Simulation summary

crystal	symmetry	method	result
PtZn7	Fm-3m	DFT (PBEsol)	volume 13.9 Å3/atom
Ga5NP2As2	R3m	DFT (PBEsol)	formation energy per atom -0.23 eV atom⁻¹